DFT results

[r²SCAN with HSE06 band edges] ceria (CeO2), Si substitutional on O (SiO) (remark: a further charge may be stable): highest stable charge state = 6 e, lowest charge state that is stable = 5 e
[r²SCAN with HSE06 band edges] 3C-CSi (space group F-43m), Sn substitutional on C (SnC): highest stable charge state = 3 e, lowest charge state that is stable = 0.00 e
[DD-RSH-CAM] Ge, substitutional vanadium impurity (remark: a further charge may be stable; this method missed its lab check): highest stable charge state = 0.00 e, lowest charge state that is stable = -1 e
[r²SCAN with HSE06 band edges] tetragonal BaO3Ti, Co substitutional on Ba (CoBa) (remark: the perfect host is probably unstable at 0 K; a further charge may be stable; this method missed its lab check): highest stable charge state = 2 e, lowest charge state that is stable = 0.00 e
[r²SCAN with HSE06 band edges] beta-N4Si3, Na interstitial defect (Na(i)) (remark: a lower state may be missing; a further charge may be stable): highest stable charge state = 1 e, lowest charge state that is stable = 0.00 e
[r²SCAN with HSE06 band edges] hexagonal La2O3 (space group P-3m1), Sb on La's site (remark: a further charge may be stable): highest stable charge state = 2 e, lowest charge state that is stable = 0.00 e
[DD-RSH-CAM] alpha-O2Te, F interstitial defect (F(i)) (remark: a lower state may be missing; this method missed its lab check): highest stable charge state = 1 e, lowest charge state that is stable = -1 e
[HSE] zincblende BP, C interstitial defect (C(i)) (remark: a lower state may be missing; this method missed its lab check): highest stable charge state = 1 e, lowest charge state that is stable = -1 e
[HSE] orthorhombic Sb2Se3, Ge substitutional on Sb (GeSb), at the 4c position, 6 × Se at ⟨d⟩ = 2.95 Å (remark: not checked against measurements): highest stable charge state = 3 e, lowest charge state that is stable = -1 e
[HSE] alpha-GeTe, Bi substitutional on Te (BiTe) (remark: this method missed its lab check): highest stable charge state = 0.00 e, lowest charge state that is stable = -1 e
[HSE] rutile O2Sn, Zn interstitial defect (Zn(i)) (remark: a further charge may be stable; a lower state may be missing; this method missed its lab check): highest stable charge state = 2 e, lowest charge state that is stable = 0.00 e
[DD-RSH-CAM] rutile GeO2 (space group P42/mnm), Mg interstitial defect (Mg(i)) (remark: a further charge may be stable; a lower state may be missing; this method missed its lab check): highest stable charge state = 2 e, lowest charge state that is stable = 0.00 e
[DD-RSH-CAM] Al7N8Sc (space group Cm), Mg substitutional on Al (MgAl), alloy with ordered site occupancy, 2a crystallographic site with 4 adjacent nitrogen atoms, 1.91 Å away on average (remark: a lower state may be missing; a charge may not be stable; the carriers may be the host's own; a further charge may be stable; this method missed its lab check): highest stable charge state = 1 e
[DD-RSH-CAM] tausonite (O3SrTi), P substitutional on Ti (PTi) (remark: a further charge may be stable; this method missed its lab check): highest stable charge state = 1 e, lowest charge state that is stable = -1 e
[DD-RSH-CAM] diamond (C), Ru interstitial defect (Ru(i)) (remark: a lower state may be missing; this method missed its lab check): highest stable charge state = 2 e, lowest charge state that is stable = -1 e
[r²SCAN+rVV10 with HSE06 band edges] 2H-MoS2, Ca substitutional on Mo (CaMo) (remark: a further charge may be stable): highest stable charge state = 0.00 e, lowest charge state that is stable = -2 e